compound  space group  case  theory  remark  result
ClF3 adsorbate on a bare m-ZrO2(-111) slab  -  coverage 0.75 per nm², reacted: split into FCl (on O and Zr) and 2 × F (on Zr), 2 Cl-F bonds opened  HSE06-D3//r2SCAN+rVV10  not checked against measurements; other products may be lower  reactive adsorption energy from the gas (negative if exothermic) -4.09 eV
otherwise H-covered Si(110)  -  reaction SiH2Cl2(g) → SiHCl2* + H* (dissociative adsorption; SiHCl2 goes to the Ge atom and H to the Si atom) at two bonded surface atoms (bare Si and bare Ge), 1.25 nm² cell  RPBE//r2SCAN+rVV10  r2SCAN+rVV10 missed its lab check on barriers  E_a from the adsorbed state 0.48 eV; E_TS relative to separated reactants 0.75 eV; reverse barrier 1.93 eV; overall activation energy, largest rise from any state to a later one 0.75 eV
monoclinic HfO2  P21/c  P on O's site, on the O site with 4 Hf neighbours at a mean 2.20 Å, net spin 0 μB at charge +3 and 1 μB at charge +2, in a metastable form at charge +2  r2SCAN  it has rearranged away from the named sites; one charge is never the lowest (negative U); the host also self-traps holes; such energies were too low in their lab check  E_em for hole capture at q = +2 (vertical, if radiative) 2.56 eV
LiIrAl2  Fm-3m  -  LAK  not checked against measurements  ρ₀ × λ, isotropic constant electron mean free path 8.46 ×10⁻¹⁶ Ω m²
bare Mo(110)  -  N atom (bonded to C and N, and to Mo of the surface) of intact adsorbed 1,2,4-triazole, coverage 0.89 per nm²  r2SCAN+rVV10  -  nitrogen–carbon bond length 1.38 Å; nitrogen–nitrogen bond length 1.46 Å; adsorbate–substrate bond distance d(N–Mo) 2.16 Å; perpendicular height above the outermost heavy atom of the adsorbate-free substrate 2.2 Å
bixbyite-structure In2O3(111) fluorinated to 3.4 F per nm²  -  ligand transfer F* + SiCl4 → Cl* + SiFCl3, which hands Cl to a top In atom (originally bonded to 3 O and 3 F), A = 1.78 nm² per surface cell  RPBE//r2SCAN+rVV10  not checked against measurements  initial-state adsorption energy E_ads (negative values indicate binding) 0.36 eV; reaction energy ΔE = E(separated products) − E(separated reactants) -0.64 eV; reaction energy from the separated reactants to the adsorbed products, before desorption -0.27 eV; E_des of the gaseous product -0.37 eV
Rh  Fm-3m  Os solute substituting for Rh at the 60° dislocation with Burgers vector 1/2⟨110⟩, 1/2⟨110⟩(111) slip system, dislocation line along ⟨110⟩, one defect every 8.0 Å along the dislocation  PBEsol  -  shortest interatomic distance to Os at the core 2.57 Å; Löwdin atomic charge of Os at the dislocation core 0.26 e; distance from the dislocation core center to the most stable site 2.6 Å; excess Voronoi volume of its most stable site in the clean dislocation core 4.0 %
C96H54 model of a-C:H at 36 at% H  -  one HF molecule, lowest-energy interstitial site of one cell, centre 2.1 Å from the nearest pristine host atom, shortest contact with the host H···C 1.97 Å  r2SCAN+rVV10  not checked against measurements; the glass is a bond-switching model  E_sol (vs. free gas, < 0 if bound) -0.46 eV; ZPE term in the dissolution energy 0.06 eV
manganese atom replacing tungsten in a free-standing 2H-WS2 monolayer  -  -  HSE06  such values missed their lab check  (0/+) thermodynamic transition level above the valence band edge 0.49 eV; (0/+) thermodynamic transition level below the conduction band edge 1.88 eV; (+1/0) charge transition level relative to the vacuum level -5.63 eV; (-/0) thermodynamic transition level above the valence band edge 1.59 eV; (-/0) thermodynamic transition level below the conduction band edge 0.77 eV; (0/-1) charge transition level relative to the vacuum level -4.52 eV
adsorbed O2 on hydroxylated alpha-Al2O3(0001), 15.3 bridging OH/nm²  -  molecular adsorbate, areal density 0.73 nm⁻²  ωB97M-V//r2SCAN+rVV10  not checked against measurements  E_ads (negative for stable adsorption) -0.14 eV
initially unpassivated RuAl(110) with sulfur adsorbed to an areal density of 1.0 atoms/nm²  -  A = 1.00 nm² per surface cell  r2SCAN+rVV10  r2SCAN+rVV10's magnetism here may be an artefact  mean Bader charge (added S bonded to 1 Al and 2 Ru) -0.79 e; mean S-Ru bond length (added S bonded to 1 Al and 2 Ru) 2.261 Å; mean S-Al bond length (added S bonded to 1 Al and 2 Ru) 2.401 Å
diamond-cubic Ge  Fd-3m  Ru on Ge's site, net spin 0 μB at charge 0 and 1 μB at charge -1  HISS + one-dimensional multiphonon theory with HSE06 coupling  the carrier changes its orbital on the way; from an extrapolated curve; other routes probably dominate; such values missed their lab check badly, and real capture can be far faster  hole trapping cross-section at 300 K, direct multiphonon mechanism, trap charge -1 before capture 1.3e-23 cm²
β-Si3N4  P6_3/m  nitrogen-site arsenic (As_N), charge +1, spin 1/2, on the N site with 3 Si at a mean 1.73 Å, about C3h symmetry, nucleus: N with 3 Si at 1.71 to 1.74 Å, 3.01 Å from the atom with the most spin, mean of 6 alike  r2SCAN on HSE06 geometries  this charge is never the stable one; in a test radical the isotropic part was over 25% off the all-electron value  ¹⁴N isotropic hyperfine coupling constant 2.39 MHz; b(¹⁴N) in A∥ = a + 2b 0.82 MHz
amorphous InGaZnO4  -  O atom (bonded to 1 In, 2 Ga and 1 Zn at 1.85 to 2.40 Å), defect-free, quenched sample 2  HSE06 on r2SCAN geometries  such values missed their lab check; a learned potential made the glass  ¹⁷O C_Q 3.79 MHz
clean Ag(111) surface after uptake of 10.4 I atoms/nm²  -  reaction HI(g) → I(surface) + 1/2 H2(g), A = 0.86 nm² per surface cell  RPBE//r2SCAN+rVV10  r2SCAN+rVV10 missed its lab check; a rebuilt layer, which a real surface needn't reach  mean reaction energy between zero coverage and this coverage -0.56 eV
amorphous In-Ga-Zn oxide (In:Ga:Zn = 3:1:2)  -  O atom (bonded to 1 In and 2 Zn at 1.87 to 2.07 Å), defect-free, quenched sample 5  r2SCAN with semicore states  such values missed their lab check; a learned potential made the glass  ¹⁷O C_Q 4.81 MHz
OH-functionalized amorphous SiO2 at 4.1 OH/nm²  -  etch step (*O)3SiF + CH2F2(g) → (*O)2SiF2 + *OCH2F (CH2F2 breaking the Si-O back bond), 1.45 nm² slab cell, reaction at the Si with starting bonds of 1.58 Å to F and 1.60, 1.61 and 1.63 Å to O, of which the 1.63 Å one is cleaved  transition-state theory on r2SCAN+rVV10  this method missed its lab check on barriers; a lower path may exist; one patch of a glass that a learned potential made; one site of one small amorphous model; the reference surface relaxed to a lower form; the surface is metastable, as it has a lower form  log10 of the forward rate per vacant site (s⁻¹) from the gas at a reactant partial pressure of 1 Torr and 25 °C -33.6; log10 of the forward rate per vacant site (s⁻¹) from the gas at a reactant partial pressure of 1 Torr and 250 °C -18.3; log10 of the forward rate per vacant site (s⁻¹) from the gas at a reactant partial pressure of 1 Torr and 600 °C -9.9; log₁₀ of the surface reaction rate constant k (s⁻¹) from the adsorbed state at 25 °C -29.6; log₁₀ of the surface reaction rate constant k (s⁻¹) from the adsorbed state at 250 °C -11.7; log₁₀ of the surface reaction rate constant k (s⁻¹) from the adsorbed state at 600 °C -2.1
aqueous [MoO2(H2O)4]²⁺  -  distorted octahedral, singlet  ωB97M-V/SMD//B3LYP-D4 with no outer waters  -  E(HOMO) -12.214 eV; LUMO energy level (E_LUMO, potentially a diffuse state) -1.500 eV; solvation energy from a continuum solvent model -1042.8 kJ mol⁻¹; magnitude of the dipole moment with the center of mass as origin 14.64 D
reaction WH2Cl⁺(g) → WH2(g) + Cl⁺(g)  -  -  ωB97M-V//ωB97X-D3(BJ)  not checked against measurements  fragmentation energy at 0 K 9.07 eV
gaseous BiF  -  name: bismuth monofluoride  ωB97X-D3(BJ)  -  E_ZPE 0.035 eV; harmonic frequency 561 1/cm
diamond cubic Si  -  calculated under the RTA at a temperature of 300 K  PBEsol (partly with r2SCAN force constants) + Boltzmann transport (3- and 4-phonon and isotope scattering)  -  phonon mean free path Λ corresponding to a normalized cumulative thermal conductivity of 10% 35 nm; phonon mean free path Λ corresponding to a normalized cumulative thermal conductivity of 50% 620 nm; phonon mean free path Λ corresponding to a normalized cumulative thermal conductivity of 90% 14000 nm
Ba-substituted perovskite SrTiO3 (1 Ba on Sr sites per 4 formula units)  -  (001) film at -2% biaxial strain, space group Cmm2, pseudocubic axes a ≤ b, single domain at 0 K and fixed strain  PBEsol  the same calculation in r2SCAN+rVV10 missed its lab check; for one orientation of the dopants; the cell is polar, so this may be a frozen ferroelectric's response; omits the quantum motion that keeps real SrTiO3 non-polar  lowest eigenvalue of ε(0) 49.2; middle principal value of the diagonalised static permittivity tensor 113; static dielectric constant κ along the highest-permittivity principal axis 146
prereaction complex for gas-phase formation of Ru(SiH3)2Cl2(CO)2 from RuCl2(CO)2 and Si2H6 by oxidative addition (OA)  -  2S+1 = 1  ωB97X-D3(BJ)  -  entropy with respect to the infinitely separated reactants (298 K, 1 bar) -172.7 J/(mol K); Ru–H distance for the extra bond between the two reactants 1.87 Å; Mayer bond index of the additional Ru–H bond joining the two reactants 0.23; Σq_Hirshfeld (atoms of reactant 1) -0.19 e
native oxide of molybdenum, modeled as amorphous MoO3 with 4.1 OH per nm²  -  MoO2Cl2 adsorbed on a full inhibitor layer of butanethiol (bound by BuSH + OH* → C4H9S* + H2O; 4.1 per nm²), slab cell with a surface area of 1.46 nm²  optB88-vdW//r2SCAN+rVV10  not checked against measurements; one patch of a glass that a learned potential made  adsorption energy for molecular (undissociated) adsorption, negative if favourable -0.77 eV
clean (111) facet of Cu  -  reaction CoCp2 → Co(C5H5)* + C5H5* (CoCp2 = bis(cyclopentadienyl)cobalt) at a full inhibitor layer of butanethiol (bound by BuSH → C4H9S* + ½ H2; 6.1 per nm²), cell footprint 1.48 nm², gas pressure set to 10 Pa  transition-state theory on r2SCAN+rVV10  not checked against measurements; a surface atom is drawn up, over an unknown barrier; from a constrained structure, not a true saddle; with estimated vibrations  Arrhenius parameter E_a for the rate constant from the adsorbed state at 250 °C 3.37 eV; log10 A (s⁻¹), reaction from the adsorbed state, 250 °C 12.7; log10(k/s⁻¹) from the adsorbed state at 250 °C -19.7; decadic logarithm of the reaction probability per incident molecule at 250 °C -34.1
formation of 2 NH2* from N2H4* on Ru(0001) at a precoverage of 9.8 NH nm⁻²  -  lateral cell area: 1.02 nm²  optB88-vdW//rev-vdW-DF2  the same calculation in rev-vdW-DF2 missed its lab check on clean surfaces' barriers; the layer rearranges into a higher form than its reference, and a lower one may exist; the barrier may be too high, as the path starts above the reactants' lowest state  activation energy from the adsorbed reactant 0.53 eV; reverse activation barrier from the separately adsorbed products 1.56 eV
thermal ALD, film: Mo3Si, starting surface: Mo3Si(110), Si-terminated, pulse sequence: MoOCl4, Si2Cl6, H2  -  doses: 10 Pa for 2 s then 100 Pa for 10 s then 100 Pa for 10 s, with 5 s purges  a mean-field microkinetic model on RPBE//rev-vdW-DF2 (worse than guessing on published processes)  this model missed its lab check; some by-products' volatility is assumed; saturation is unsure, as dense layers rebuild the surface; etching; that may be false, as this functional puts deposition too far uphill; etching may be this functional's error  net growth per cycle (GPC) of Mo at 200 °C -2.3 atoms/nm²; net growth per cycle (GPC) of Si at 200 °C -0.76 atoms/nm²
a Si vacancy near the interface of SiO2 on Si(001) (model 3)  -  2.0 Å into the Si from interface 2, at a site bonded to 4 Si  r2SCAN  one site in one model; one charge is only metastable; a nearby site is lower; a lower state of another sort isn't counted; the same calculation in HSE06 missed its lab check  (+2/+1) charge transition level above the Si VBM -0.19 eV
gas-phase dissociation GaMe(OH2) → GaMe + H2O  -  -  r2SCAN-D4//ωB97X-D3(BJ)  not checked against measurements  BDE(0 K) 0.24 eV
P21/c monoclinic ZrO2 with 6.25% Y and 3.12% Ce cation-site substitution and 1.56% compensating O-site vacancies  -  0 GPa, Zr29Y2CeO63 quasirandom supercell, single configuration  PBEsol  -  smallest pseudocubic lattice constant 5.158 Å; b_pc (a_pc ≤ b_pc ≤ c_pc) 5.227 Å; longest pseudocubic axis 5.313 Å
gas-phase ion-pair formation e⁻ + Ta(NtBu)F → Ta(NtBu)⁺ + F⁻ + e⁻  -  -  ωB97M-V//ωB97X-D3(BJ)  not checked against measurements; spin-contaminated; a ground state's spin is unsure  minimum energy thermochemically required for the reaction at 0 K 9.69 eV
a-HfO2/a-Al2O3 stack  -  Hf atom (bonded to 5 O at 1.91 to 2.13 Å; 2.5 Å from the defect's centre; 0.5 Å into the amorphous HfO2 from the interface) at an O vacancy (charge +2; 1.9 Å into the amorphous Al2O3 from the interface) in a stack  r2SCAN ΔSCF on HSE06 geometries  atoms' shifts narrowly missed their lab check; one small model of the interface; includes a wider rearrangement of the stack; the frozen core made Hf's shifts 21% too large in test molecules  Hf 4f binding energy shift relative to the average inside the defect-free amorphous HfO2 0.52 eV